BaAgS2O8 (space group P-1, #2) was studied in r2SCAN shifted to the HSE06 gap, where its long-wavelength index of refraction equals 1.88, its electronic part of the relative permittivity (ε_el) equals 3.54, its 589 nm refractive index equals 2.30, its birefringence Δn at long wavelengths equals 0.317, its optical anisotropy Δn (589 nm) equals 1.029 and its direct absorption onset at α = 1 μm⁻¹ equals 2.16 eV.
YLa3Ge2C (space group Immm, #71) was studied in DFT-r2SCAN, where its reflectance at 450 nm equals 41 %, its reflectance at 550 nm equals 40 %, its reflectance at 633 nm equals 42 % and its reflectance at 650 nm equals 42 %.
InAuY2 (space group P4/mmm, #123) was studied in DFT-r2SCAN, where its Y 4d orbital occupancy per atom equals 2.1, its E_F-referenced center of mass of the occupied Y 4d partial DOS equals -2.37 eV, its Au 5d orbital occupancy per atom equals 9.6, its E_F-referenced center of mass of the occupied Au 5d partial DOS equals -5.09 eV, its In 5s orbital occupancy per atom equals 1.2 and its E_F-referenced center of mass of the occupied In 5s partial DOS equals -5.76 eV.
Ga2AuBaGe (space group I4mm, #107) was studied in DFT-r2SCAN, where its N(E_F) with SOC equals 0.34 per eV per atom.
Within DFT-r2SCAN, MnRh6Ga (space group P4/mmm) is found to have an average QTAIM atomic volume of Mn of 9.8 Å^3, an average QTAIM atomic volume of Rh of 14.9 Å^3 and an average QTAIM atomic volume of Ga of 10.7 Å^3.
Within DFT-r2SCAN, ordered Cs0.75Na0.25Pb (space group Cmcm, #63) is found to have a density-of-states mass of conduction electrons of 0.46 m_e, a conduction-band effective DOS at 300 K of 7.8e+18 cm^-3, an energy separation to the next conduction band of 0.19 eV, an effective hole mass of 0.53 m_e, an effective hole mass for density of states calculations of 2.4 m_e and a valence-band effective DOS at 300 K of 9.5e+19 cm^-3.
AlCm3S6 (space group Cmc21) was studied in DFT-r2SCAN, where its avg. Bader charge (Al) equals 2.34 e, its mean net atomic charge of curium from Bader analysis equals 1.89 e and its avg. Bader charge (S) equals -1.34 e.
Within DFT-r2SCAN, LaScZn2In2 (space group P3m1) is found to have an unscreened Drude plasma energy of 2.23 eV, a lowest bare plasma energy over all polarisations of 1.19 eV, a lowest plasmon excitation energy of 12.42 eV, a quasi-static Q_LSPR (−ε_1/ε_2) at 633 nm of 0.14, a solar absorptance of an opaque sample of 44 % and a daylight transmittance of a 10 nm film of 25 %.
Within r2SCAN+rVV10, Bi2Ba2Se5 (space group P-3m1, #164) is found to have a density-of-states mass of conduction electrons of 0.38 m_e, a conduction-band effective DOS at 300 K of 5.8e+18 cm^-3, an energy separation to the next conduction band of 0.03 eV, an effective hole mass of 0.73 m_e, an effective hole mass for density of states calculations of 0.99 m_e and a valence-band effective DOS at 300 K of 2.5e+19 cm^-3.
Within r2SCAN shifted to the HSE06 gap, RaSbO2Cl (space group Cmcm, #63) is found to have a refractive index at 589 nm for light polarized along a of 1.98, a refractive index at 589 nm for light polarized along b of 1.91 and a refractive index along the c axis at 589 nm of 2.03.
MgTbCsTe3 (space group Cmcm, #63) was studied in r2SCAN+rVV10, where its density-of-states mass of conduction electrons equals 0.75 m_e, its conduction-band effective DOS at 300 K equals 1.6e+19 cm^-3, its energy separation to the next conduction band equals 0.20 eV, its effective hole mass equals 0.57 m_e, its effective hole mass for density of states calculations equals 0.91 m_e and its valence-band effective DOS at 300 K equals 2.2e+19 cm^-3.
Np3Ba4LiO12 (space group Im-3m, #229) was studied in DFT-r2SCAN, where its nearest-neighbour Np–O distance equals 2.01 Å, its nearest-neighbour Li–O distance equals 2.32 Å and its nearest-neighbour Ba–O distance equals 3.07 Å.
Within r2SCAN+rVV10, Au2RhBa8 (space group C2/m, #12) is found to have an avg. Bader charge (Ba) of 0.66 e, an avg. Bader charge (Rh) of -1.97 e and an avg. Bader charge (Au) of -1.58 e.
Al3AuPt4La2 (space group P-4m2, #115) was studied in DFT-r2SCAN, where its La 5d orbital occupancy per atom equals 2.1, its E_F-referenced center of mass of the occupied La 5d partial DOS equals -2.98 eV, its La 4f orbital occupancy per atom equals 0.2, its E_F-referenced center of mass of the occupied La 4f partial DOS equals -2.29 eV, its Pt 5d orbital occupancy per atom equals 9.0 and its E_F-referenced center of mass of the occupied Pt 5d partial DOS equals -3.79 eV.
Within DFT-r2SCAN, PdCa3Si3 (space group C2/m, #12) is found to have an avg. Bader charge (Ca) of 1.35 e, an avg. Bader charge (Pd) of -1.00 e and an avg. Bader charge (Si) of -1.02 e.
Within DFT-HSE06, InBiNa2S4 (space group P2/m, #10) is found to have a calculated electronic band gap of 1.89 eV.
Within DFT-r2SCAN, Ta2FeIr9 (space group P4/mmm) is found to have a N(E_F) with SOC of 0.58 per eV per atom and a cohesive energy per atom with spin-orbit coupling (SOC) of 6.95 eV atom⁻¹.
Within DFT-r2SCAN, Ba2Pd2In3 (space group C2/m) is found to have a Re ε_r at 633 nm wavelength of -2.9 and an Im(ε) at 633 nm of 16.
Within r2SCAN+U, NpMo2O6 (space group P42/mnm) is found to have a volume of 12.8 Å³ per atom.
Within DFT-r2SCAN, V2TaHfGe2 (space group P4mm, #99) is found to have a nearest-neighbour V–Ge distance of 2.57 Å, a smallest vanadium–vanadium separation d_min of 2.57 Å, a nearest-neighbour Ta–Ge distance of 2.68 Å and a nearest-neighbour Hf–Ge distance of 2.69 Å.
Within r2SCAN with spin–orbit coupling, Mn3Pt4Zn (space group Pmmm) is found to have a MAE/V of 1.21 MJ/m³, a magnetic anisotropy ΔE of 0.29 meV per magnetic atom, a μ₀H_K of 6.3 T, a magnetic hardness parameter of 2.58, an upper bound on (BH)_max of 45 kJ/m³ and a spin magnetization of 0.48 T.
Within r2SCAN shifted to the HSE06 gap, IrKIO6 (space group P312, #149) is found to have a long-wavelength index of refraction of 2.18, an electronic part of the relative permittivity (ε_el) of 4.75, a 589 nm refractive index of 1.99, a birefringence Δn at long wavelengths of 0.517, an optical anisotropy Δn (589 nm) of 0.424 and a direct absorption onset at α = 1 μm⁻¹ of 1.66 eV.
PrFrSe4 (space group P4/nbm, #125) was studied in DFT-HSE06 (remark: 4f levels left out), where its calculated electronic band gap equals 1.38 eV.
Within DFT-r2SCAN, Mo4V (space group R-3m, #166) is found to have an electronic density of states at the Fermi level N(E_F) of 0.49 per eV per atom.
Within DFT-r2SCAN, RhY2Si3 (space group P6/mmm, #191) (remark: metallic, and in good metals electrons carry most of the heat) is found to have a Pugh's ratio B/G of 1.61, a compressional wave velocity of 6.20 km/s, a transverse acoustic velocity of 3.62 km/s, an average sound velocity of 4.01 km/s, a Debye temperature of 446 K and a glass limit of κ_lat of 1.0 W/m-K.
Within r2SCAN+rVV10, Ba2OS (space group Pmn21, #31) is found to have a magnitude of the S quadrupole coupling constant of 1.65 MHz and a highest NQR transition frequency for S of 0.933 MHz.
Within DFT-r2SCAN, SrHfV2O8 (space group C2/m) is found to have an energy separation between the two highest valence bands of 0.06 eV.
InAgFr2Cl6 (space group Fm-3m, #225) was studied in r2SCAN+rVV10, where its energy above the hull (EAH) equals 0.0 meV atom⁻¹, its density ρ equals 5.08 g/cm3 and its ΔE_f with SOC equals -1.726 eV atom⁻¹.
Within DFT-r2SCAN, MnPrB4 (space group Pbam, #55) is found to have an avg. Bader charge (Pr) of 1.60 e, an avg. Bader charge (Mn) of 0.74 e and an avg. Bader charge (B) of -0.59 e.
Ga3InPt2Sc2 (space group Cm, #8) was studied in DFT-r2SCAN, where its reflectance at 450 nm equals 50 %, its reflectance at 550 nm equals 52 %, its reflectance at 633 nm equals 54 % and its reflectance at 650 nm equals 54 %.
Ir2ZrScLa (space group I-4m2, #119) was studied in DFT-r2SCAN, where its ε_2^inter(3 eV) equals 16 and its ε_2^inter(5 eV) equals 12.
Pd6B (space group C2/c, #15) was studied in DFT-r2SCAN, where its volume equals 14.0 Å³ per atom.